clean Co(0001), reaction [C5H7O2]* + Ru(tmm)(CO)3 → [C5H7O2]Ru(tmm)(CO)2* + CO (Ru(tmm)(CO)3 = tricarbonyl(trimethylenemethane)ruthenium) at a full inhibitor layer of acetylacetone (enol) (bound by Hacac → C5H7O2* + ½ H2; 2.7 per nm²), 1.47 nm² supercell, gas pressure 10 Pa; transition-state theory on rev-vdW-DF2//r²SCAN+rVV10 (remark: not checked against measurements; an unconfirmed saddle; with estimated vibrations); lg(k/s⁻¹) for the reaction starting from the adsorbed state, 250 °C: -6.9
amorphous SiO2 with 4.1 OH per nm², reaction C11H19O2* + H2O → Hthd + OH* at a full inhibitor layer of 2,2,6,6-tetramethyl-3,5-heptanedione (enol) (bound by Hthd + OH* → C11H19O2* + H2O; 1.4 per nm²), 1.45 nm² cell, gas at 10 Pa; transition-state theory on ωB97M-V//r²SCAN+rVV10 (remark: r2SCAN+rVV10 missed its lab check on layers' densities and losses; one patch of a glass that a learned potential made; the reference surface relaxed to a lower form; the slab has a lower form); Arrhenius E$_{a}$ of the reaction from the adsorbed state at 250 °C: 1.26 eV; lg(k/s⁻¹) for the reaction starting from the adsorbed state, 250 °C: -1.0; log10 of the back-reaction rate constant in s⁻¹ at 250 °C: 0.9; Arrhenius activation energy for desorption of the gaseous product at 250 °C: 0.70 eV; log10 k in s⁻¹ for the product desorption step at 250 °C: 11.4; log10 of the reactive sticking coefficient at 250 °C: -13.2
free-standing (110) slab of monoclinic (P21/c) Hf$_{0.5}$Zr$_{0.5}$O$_{2}$ with 8 cation layers, alternating Hf/Zr layers, coverage of 4 H$_{2}$O per 38 Å² surface cell on each side; r²SCAN+rVV10 (remark: the same calculation in HSE06 missed its lab check; some molecules are loosely bound and turn easily; sensitive to the arrangement of H; the k-mesh can miss a band edge); ionisation potential from the bulk valence band maximum at the higher-vacuum-level face: 6.79 eV; ionisation energy from the bulk band edge (face with the lower vacuum level): 6.67 eV
N on O's site in amorphous InGaZnO4 of low density (5.53 g/cm³), at an O site originally bonded to Ga at 1.90 Å, In at 2.25 Å, In at 2.25 Å, In at 2.32 Å; DD-PBE0 (remark: a learned potential made the glass; not checked against measurements, and a related check on crystals missed; one site in one model); incorporation energy of ½N$_{2}$ into the O vacancy (initial charge 0, final charge -1, Fermi energy at the CBM, negative if exothermic): 1.49 eV; incorporation energy of ½N$_{2}$ into the O vacancy (initial charge +2, final charge -1, Fermi energy at the CBM, negative if exothermic): -0.16 eV
I⁺ fragment ion production via e⁻ + CuI$_{2}$ → CuI + I⁺ + 2e⁻ in the gas phase; PBE0-D3(BJ)//ωB97X-D3(BJ) (remark: not checked against measurements; the double hybrid and the other functionals disagree); thermochemical threshold at 0 K: 12.27 eV
an isolated pair of neutral Ar and Cr atoms, lowest electronic state found, relative to the separate atoms; scalar-relativistic ωB97M-V (remark: not checked against measurements); energy relative to the separated atoms at R = 1.1 Å: 51.76 eV; energy relative to the separated atoms at R = 1.2 Å: 35.26 eV; energy relative to the separated atoms at R = 1.3 Å: 24.18 eV; energy relative to the separated atoms at R = 1.4 Å: 16.54 eV; energy relative to the separated atoms at R = 1.5 Å: 11.26 eV; energy relative to the separated atoms at R = 1.6 Å: 7.638 eV
a free-standing (001) film of 8 cation layers cut from tetragonal (P42/nmc) HfO2, indexed on a 3.6 × 3.6 × 5.2 Å cell, in-plane lattice relaxed, with areas as cut, bare; r²SCAN on r²SCAN+rVV10 geometries (remark: not checked against measurements); ΔE$_{bulk}$ of the parent phase relative to the m-phase (P21/c): 147.5 meV per cation
a-InGaZnO (In:Ga:Zn = 10:1:1), In atom (with a share of the trapped electrons; neighbours O at 2.19, 2.23, 2.27, 2.34 and 2.53 Å; nearest metal In at 2.77 Å; 3.47 Å from the defect) at interstitial H (charge -1; as a hydroxyl; nearest metals In at 2.5 Å, In at 2.6 Å, In at 2.8 Å, In at 2.8 Å and Zn at 3.4 Å); HSE06 ΔSCF on r²SCAN geometries (remark: not checked against measurements; a learned potential made the glass; it may ionize in a larger cell; metals trap two of the electrons, and in HSE06 such forms are almost never as stable as charge +1; without the cell's charged background, about 0.2 eV higher per unit of positive charge); In 3d chemical shift in binding energy, referenced to the average of all In sites in the defect-free film: -0.52 eV
c-boron nitride, O$_\text{i}$ migration, path: the lowest for long-range travel, charge 0; PBEsol (remark: not checked against measurements); migration barrier: 2.01 eV; migration volume (positive if pressure raises the barrier): 1.3 Å^3; minimum ∂E$_{m}$/∂ε$_{biax}$ over orientations, (001) plane, tensile strain positive: -88 meV/%; strain derivative of the migration barrier for biaxial strain in the (001) plane (tensile positive), maximum over orientations: 34 meV/%; minimum strain derivative of the migration barrier over orientations, uniaxial stress along [110] (tensile strain positive): -155 meV/%; max. dE_m/dε over orientations (uniaxial stress ∥ [110], tensile ε > 0): 189 meV/%
a-InGaZnO (In:Ga:Zn = 2:1:1), Zn atom (bonded to 4 O; 2.42 Å from the defect) at interstitial H (charge -1; as H on metal; nearest metals In at 1.8 Å, In at 2.3 Å, Zn at 2.4 Å, Zn at 3.0 Å and Zn at 3.1 Å); HSE06 on r²SCAN geometries (remark: such values missed their lab check; a learned potential made the glass; usually not the lowest form at this charge); ⁶⁷Zn quadrupole coupling C_Q (eQV_zz/h): 17.8 MHz
C in place of one Si atom 0.6 Å below the Si-terminated C54-TiSi2(111) surface, axes a < b < c; rev-vdW-DF2 (remark: the clean surface is partly reconstructed; a host atom moved far off its site); height h of C above the top atoms of the bare surface: -0.70 angstrom; off-site displacement of C: 0.68 angstrom; shortest d(C–Si): 1.85 angstrom; shortest d(C–Ti): 2.05 angstrom; Bader charge on C: -1.72 e; largest atomic displacement in the host lattice: 1.46 angstrom
gas-phase reaction SnMe3(GeH3) → SnMe3 + GeH3; a collision-limit estimate on r²SCAN-D4//PBE0-D3(BJ) (remark: not checked against measurements); log₁₀ of the upper-bound high-pressure-limit rate coefficient in s⁻¹ at 200 °C: -9.9; log₁₀ of the upper-bound high-pressure-limit rate coefficient in s⁻¹ at 300 °C: -5.0; log₁₀ of the upper-bound high-pressure-limit rate coefficient in s⁻¹ at 400 °C: -1.5